| Formula | System | Functional | Remark | Result |
|---|---|---|---|---|
| amorphous In-Zn-O with In:Zn = 2:1 | O atom (bonded to 4 In; 3.68 Å from the defect) at an O vacancy with one H 4.4 Å away (charge -1; as H on metal; the missing O was bonded to 2 In and 2 Zn; the metals nearest to the vacant site are In at 1.8 Å, In at 2.0 Å, Zn at 2.2 Å, Zn at 3.2 Å and In at 3.5 Å) | HSE06 on r²SCAN geometries | such values missed their lab check; a learned potential made the glass; the structure isn't a minimum in HSE06; it may ionize in a larger cell; metals trap two of the electrons, and in HSE06 such forms are almost never as stable as charge +1 | ¹⁷O quadrupole coupling constant (C_Q) 1.92 MHz |
| a-InGaZnO (In:Ga:Zn = 5:1:6) | O atom (bonded to 1 In and 2 Zn; to 2 In and 2 Zn without the defect; 3.73 Å from the defect) at interstitial H (charge +1; as a hydroxyl; nearest metals In at 2.6 Å, In at 2.6 Å, Zn at 2.7 Å, Zn at 2.7 Å and In at 3.0 Å) | HSE06 on r²SCAN geometries | such values missed their lab check; a learned potential made the glass | ¹⁷O quadrupole coupling constant (C_Q) 6.25 MHz |
| a-InGaZnO (In:Ga:Zn = 1:1:4) | O atom (bonded to 1 Ga and 3 Zn; 2.96 Å from the defect) at an O vacancy with one H 4.2 Å away (charge -1; as H on metal; the missing O was bonded to 1 In and 3 Zn; the metals nearest to the vacant site are Ga at 1.5 Å, In at 1.8 Å, Zn at 2.5 Å, Zn at 2.6 Å and Zn at 3.3 Å) | LAK on r²SCAN geometries | such values missed their lab check; a learned potential made the glass; metals trap two of the electrons, and in HSE06 such forms are almost never as stable as charge +1; the sign means little, as η is near 1 | ¹⁷O quadrupole coupling constant (C_Q) -2.88 MHz |
| amorphous Ga-Zn-O with Ga:Zn = 1:2 | O atom (bonded to 4 Zn; 3.18 Å from the defect) at an O vacancy holding one H (charge +1; as H on metal; the missing O was bonded to 1 Ga and 2 Zn; nearest metals Ga at 1.8 Å, Zn at 1.9 Å, Zn at 2.6 Å, Zn at 3.4 Å and Ga at 3.4 Å) | LAK on r²SCAN geometries | such values missed their lab check; a learned potential made the glass | ¹⁷O quadrupole coupling constant (C_Q) 2.22 MHz |
| amorphous In-Ga-Zn oxide (In:Ga:Zn = 1:3:6) | O atom (bonded to 1 In, 2 Ga and 1 Zn; 3.18 Å from the defect) at two interstitial H from a split H2 (charge 0; as one H on metal and a hydroxyl; the metals nearest to either H are Zn at 1.7 Å, Zn at 1.8 Å, Ga at 2.3 Å, Zn at 2.5 Å and In at 2.7 Å) | LAK on r²SCAN geometries | such values missed their lab check; a learned potential made the glass | ¹⁷O quadrupole coupling constant (C_Q) -2.06 MHz |
| amorphous Ga-Zn-O with Ga:Zn = 1:5 | O atom (bonded to 4 Zn; 2.97 Å from the defect) (the lower in coupling of 2 such) at an O vacancy with one H 2.3 Å away (charge -1; as H on metal; the missing O was bonded to 1 Ga and 3 Zn; the metals nearest to the vacant site are Zn at 1.3 Å, Ga at 1.5 Å, Zn at 2.0 Å, Zn at 2.4 Å and Zn at 3.5 Å) | HSE06 on r²SCAN geometries | such values missed their lab check; a learned potential made the glass; metals trap two of the electrons, and in HSE06 such forms are almost never as stable as charge +1 | ¹⁷O quadrupole coupling constant (C_Q) -1.32 MHz |
| amorphous Ga-Zn-O with Ga:Zn = 5:1 | O atom (bonded to 2 Ga and 1 Zn; 3.87 Å from the defect) at an O vacancy holding one H (charge -1; as H on metal; the missing O was bonded to 3 Ga; nearest metals Ga at 1.6 Å, Ga at 1.7 Å, Ga at 2.1 Å, Ga at 3.2 Å and Ga at 3.6 Å) | HSE06 on r²SCAN geometries | such values missed their lab check; a learned potential made the glass; metals trap two of the electrons | ¹⁷O quadrupole coupling constant (C_Q) 4.60 MHz |
| a-InGaZnO (In:Ga:Zn = 3:2:1) | O atom (bonded to 4 In; 3.24 Å from the defect) at an O vacancy holding one H (charge -1; as H on metal; the missing O was bonded to 3 In; nearest metals In at 1.9 Å, In at 2.0 Å, In at 2.4 Å, In at 3.0 Å and Ga at 3.5 Å) | r2SCAN | such values missed their lab check; a learned potential made the glass; metals trap two of the electrons, and in HSE06 such forms are almost never as stable as charge +1 | ¹⁷O quadrupole coupling constant (C_Q) 1.72 MHz; electric-field-gradient (EFG) asymmetry η 0.77 |
| amorphous In-Ga-Zn oxide (In:Ga:Zn = 1:4:1) | O atom (bonded to 2 Ga and 1 Zn; 2.84 Å from the defect) at interstitial H (charge -1; as a hydroxyl; nearest metals Ga at 2.5 Å, Ga at 2.7 Å, In at 2.7 Å, In at 2.7 Å and Zn at 2.8 Å) | HSE06 on r²SCAN geometries | such values missed their lab check; a learned potential made the glass; metals trap two of the electrons, and in HSE06 such forms are almost never as stable as charge +1; includes a lasting rearrangement of the glass | ¹⁷O quadrupole coupling constant (C_Q) 6.23 MHz |
| amorphous Ga-Zn-O with Ga:Zn = 2:1 | O atom (bonded to 1 Ga and 3 Zn; 2.80 Å from the defect) at interstitial H (charge -1; as H on metal; nearest metals Ga at 1.5 Å, Ga at 2.6 Å, Ga at 2.8 Å, Ga at 3.1 Å and Zn at 3.1 Å) | LAK on r²SCAN geometries | such values missed their lab check; a learned potential made the glass; usually not the lowest form at this charge; includes a lasting rearrangement of the glass | ¹⁷O quadrupole coupling constant (C_Q) 2.39 MHz |
| amorphous In-Ga oxide (In:Ga = 3:1) | O atom (bonded to 3 In at 2.02 to 2.14 Å), defect-free, quenched sample 5 | r²SCAN with semicore states | such values missed their lab check; a learned potential made the glass | ¹⁷O quadrupole coupling constant (C_Q) 4.70 MHz |
| a-InGaZnO (In:Ga:Zn = 2:1:3) | O atom (bonded to 4 Zn; 3.42 Å from the defect) at an O vacancy (charge +2; the missing O was bonded to 2 In and 2 Zn; nearest metals In at 2.3 Å, In at 2.6 Å, Zn at 2.7 Å, Zn at 3.0 Å and Zn at 3.1 Å) | HSE06 on r²SCAN geometries | such values missed their lab check; a learned potential made the glass | ¹⁷O quadrupole coupling constant (C_Q) -2.30 MHz |
| a-InGaZnO (In:Ga:Zn = 2:3:1) | O atom (bonded to 2 Ga and 1 Zn at 1.82 to 1.98 Å), defect-free, melt-quenched sample 4 | r²SCAN with semicore states | such values missed their lab check; a learned potential made the glass | ¹⁷O quadrupole coupling constant (C_Q) 3.93 MHz |
| amorphous In-Ga-O with In:Ga = 1:5 | O atom (bonded to 1 In and 2 Ga; 2.80 Å from the defect) at an O vacancy with two H 4.0 and 5.8 Å away (charge +2; as one H on metal and a hydroxyl; the missing O was bonded to 3 Ga; the metals nearest to the vacant site are Ga at 2.1 Å, Ga at 2.2 Å, Ga at 2.6 Å, Ga at 2.8 Å and Ga at 3.0 Å) | HSE06 on r²SCAN geometries | such values missed their lab check; a learned potential made the glass; includes a lasting rearrangement of the glass | ¹⁷O quadrupole coupling constant (C_Q) 6.18 MHz |
| amorphous In-Zn oxide (In:Zn = 5:1) | O atom (bonded to 4 In; 2.53 Å from the defect) at an O vacancy holding two H (charge 0; as two H on metals; the missing O was bonded to 3 In; nearest metals In at 2.0 Å, In at 2.3 Å, In at 2.5 Å, Zn at 2.9 Å and In at 3.4 Å) | r2SCAN | such values missed their lab check; a learned potential made the glass | ¹⁷O quadrupole coupling constant (C_Q) -2.86 MHz; electric-field-gradient (EFG) asymmetry η 0.18 |
| a-InGaZnO (In:Ga:Zn = 2:1:1) | O atom (bonded to 1 In, 1 Ga and 1 Zn; 3.87 Å from the defect) at interstitial H (charge +1; as a hydroxyl; nearest metals Zn at 2.5 Å, In at 2.5 Å, Ga at 2.7 Å, In at 2.7 Å and In at 2.9 Å) | HSE06 on r²SCAN geometries | such values missed their lab check; a learned potential made the glass; includes a lasting rearrangement of the glass | ¹⁷O quadrupole coupling constant (C_Q) 4.69 MHz |
| amorphous In-Ga-O with In:Ga = 2:1 | O atom (bonded to 2 In and 1 Ga at 1.84 to 2.21 Å), defect-free, melt-quenched sample 5 | LAK on r²SCAN geometries | such values missed their lab check; a learned potential made the glass | ¹⁷O quadrupole coupling constant (C_Q) 5.07 MHz |
| In2O3 in the amorphous phase | O atom (bonded to 3 In; 1.78 Å from the defect) at interstitial H (charge +1; as a hydroxyl; nearest metals In at 2.4 Å, In at 2.7 Å, In at 2.8 Å, In at 2.9 Å and In at 3.7 Å) | HSE06 on r²SCAN geometries | such values missed their lab check; a learned potential made the glass; the sign means little, as η is near 1 | ¹⁷O quadrupole coupling constant (C_Q) 3.52 MHz |
| amorphous In-Zn oxide (In:Zn = 1:1) | O atom (bonded to 3 In and 1 Zn; 2.92 Å from the defect) at an O vacancy holding two H (charge +2; as one H on metal and a hydroxyl; the missing O was bonded to 2 In and 2 Zn; nearest metals Zn at 1.9 Å, In at 2.1 Å, Zn at 2.6 Å, In at 3.0 Å and In at 3.6 Å) | r2SCAN | such values missed their lab check; a learned potential made the glass | ¹⁷O quadrupole coupling constant (C_Q) -3.47 MHz; electric-field-gradient (EFG) asymmetry η 0.51 |
| amorphous In-Ga-Zn oxide (In:Ga:Zn = 5:1:3) | O atom (bonded to 1 Ga and 3 Zn; 3.90 Å from the defect) at an O vacancy (charge 0; the missing O was bonded to 2 In, 1 Ga and 1 Zn; nearest metals In at 1.7 Å, In at 1.9 Å, Zn at 2.6 Å, Ga at 3.2 Å and Ga at 3.3 Å) | r2SCAN | such values missed their lab check; a learned potential made the glass | ¹⁷O quadrupole coupling constant (C_Q) 3.29 MHz; electric-field-gradient (EFG) asymmetry η 0.52 |
| amorphous Ga-Zn-O with Ga:Zn = 1:1 | O atom (bonded to 1 Ga and 2 Zn; 3.79 Å from the defect) at interstitial H (charge -1; as a hydroxyl; nearest metals Zn at 2.4 Å, Zn at 2.4 Å, Zn at 2.5 Å, Zn at 2.6 Å and Ga at 2.7 Å) | HSE06 on r²SCAN geometries | such values missed their lab check; a learned potential made the glass; metals trap two of the electrons; includes a lasting rearrangement of the glass | ¹⁷O quadrupole coupling constant (C_Q) 5.52 MHz |
| amorphous In-Ga oxide (In:Ga = 1:1) | O atom (bonded to 3 In and 1 Ga at 1.89 to 2.37 Å), defect-free, quenched sample 8 | LAK on r²SCAN geometries | such values missed their lab check; a learned potential made the glass | ¹⁷O quadrupole coupling constant (C_Q) -2.22 MHz |
| amorphous In-Ga-O with In:Ga = 1:2 | O atom (bonded to 3 In at 2.05 to 2.09 Å), defect-free, melt-quenched sample 8 | LAK on r²SCAN geometries | such values missed their lab check; a learned potential made the glass | ¹⁷O quadrupole coupling constant (C_Q) 4.90 MHz |
| a-InGaZnO (In:Ga:Zn = 3:1:2) | O atom (bonded to 2 In, 1 Ga and 1 Zn; 3.25 Å from the defect) at interstitial H (charge -1; as a hydroxyl; nearest metals Zn at 2.6 Å, In at 2.8 Å, Ga at 2.8 Å, In at 2.8 Å and Zn at 2.9 Å) | HSE06 on r²SCAN geometries | such values missed their lab check; a learned potential made the glass; it may ionize in a larger cell; metals trap two of the electrons, and in HSE06 such forms are almost never as stable as charge +1 | ¹⁷O quadrupole coupling constant (C_Q) 1.09 MHz |
| InGaZnO4 quenched into the amorphous state at 270 K ps⁻¹ | O atom (neighbours Ga at 1.85 Å (which has 2 O), Ga at 1.92 Å (5 O), In at 2.16 Å (6 O); 2.54 Å from the defect) at an O vacancy with one H 2.7 Å away (charge -1; as H on metal; the missing O was bonded to 1 In, 1 Ga and 1 Zn; the metals nearest to the vacant site are In at 1.3 Å, Ga at 1.6 Å, Zn at 2.7 Å, In at 3.1 Å and Ga at 3.4 Å) | HSE06 on r²SCAN geometries | such values missed their lab check; a learned potential made the glass; metals trap two of the electrons, and in HSE06 such forms are almost never as stable as charge +1; the sign means little, as η is near 1 | ¹⁷O quadrupole coupling constant (C_Q) 4.49 MHz; electric-field-gradient (EFG) asymmetry η 0.88 |
| amorphous In-Ga-Zn oxide (In:Ga:Zn = 3:1:1) | O atom (bonded to 4 In; 2.86 Å from the defect) at an O vacancy holding one H (charge -1; as H on metal; the missing O was bonded to 2 In, 1 Ga and 1 Zn; nearest metals Zn at 2.0 Å, Ga at 2.1 Å, In at 2.3 Å, In at 2.5 Å and In at 3.2 Å) | HSE06 on r²SCAN geometries | such values missed their lab check; a learned potential made the glass; it may ionize in a larger cell; metals trap two of the electrons, and in HSE06 such forms are almost never as stable as charge +1 | ¹⁷O quadrupole coupling constant (C_Q) 1.80 MHz |
| amorphous In-Zn-O with In:Zn = 1:2 | O atom (bonded to 1 In and 3 Zn at 1.91 to 2.08 Å), defect-free, melt-quenched sample 7 | LAK on r²SCAN geometries | such values missed their lab check; a learned potential made the glass | ¹⁷O quadrupole coupling constant (C_Q) -0.93 MHz |
| a-InGaZnO (In:Ga:Zn = 1:3:2) | O atom (bonded to 1 Ga and 2 Zn; to 1 Ga and 3 Zn without the defect; 3.69 Å from the defect) at interstitial H (charge +1; as a hydroxyl; nearest metals Ga at 2.4 Å, In at 2.6 Å, Ga at 2.7 Å, Zn at 2.9 Å and Ga at 3.2 Å) | HSE06 on r²SCAN geometries | such values missed their lab check; a learned potential made the glass | ¹⁷O quadrupole coupling constant (C_Q) 4.20 MHz |
| amorphous In-Zn-O with In:Zn = 1:5 | O atom (bonded to 1 In and 3 Zn; 3.21 Å from the defect) at interstitial H (charge +1; as a hydroxyl; nearest metals Zn at 2.4 Å, Zn at 2.6 Å, Zn at 2.6 Å, Zn at 2.8 Å and Zn at 2.9 Å) | r2SCAN | such values missed their lab check; a learned potential made the glass; includes a lasting rearrangement of the glass | ¹⁷O quadrupole coupling constant (C_Q) -2.15 MHz; electric-field-gradient (EFG) asymmetry η 0.47 |
| amorphous Ga2O3 | O atom (bonded to 3 Ga; 2.60 Å from the defect) at an O vacancy with one H 2.1 Å away (charge -1; as H on metal; the missing O was bonded to 3 Ga; the metals nearest to the vacant site are Ga at 1.4 Å, Ga at 1.6 Å, Ga at 2.2 Å, Ga at 3.2 Å and Ga at 3.6 Å) | HSE06 on r²SCAN geometries | such values missed their lab check; a learned potential made the glass; metals trap two of the electrons | ¹⁷O quadrupole coupling constant (C_Q) 6.75 MHz |
| amorphous In-Ga-Zn oxide (In:Ga:Zn = 1:2:1) | O atom (bonded to 1 In and 2 Ga; 3.48 Å from the defect) at an O vacancy holding one H (charge -1; as H on metal; the missing O was bonded to 2 In and 1 Ga; nearest metals Zn at 1.6 Å, Ga at 1.7 Å, In at 2.3 Å, In at 2.5 Å and In at 3.7 Å) | HSE06 on r²SCAN geometries | such values missed their lab check; a learned potential made the glass; metals trap two of the electrons, and in HSE06 such forms are almost never as stable as charge +1 | ¹⁷O quadrupole coupling constant (C_Q) 5.26 MHz |
| amorphous In-Zn-O with In:Zn = 1:3 | O atom (neighbours In at 2.16 Å (which has 5 O), In at 2.21 Å (5 O), In at 2.32 Å (5 O), Zn at 2.48 Å (5 O); 1.65 Å from the defect) at an O vacancy (charge +2; the missing O was bonded to 3 In and 1 Zn; nearest metals In at 2.0 Å, Zn at 2.3 Å, In at 2.4 Å, In at 2.7 Å and In at 3.5 Å) | r2SCAN | such values missed their lab check; a learned potential made the glass; includes a lasting rearrangement of the glass | ¹⁷O quadrupole coupling constant (C_Q) -2.32 MHz; electric-field-gradient (EFG) asymmetry η 0.22 |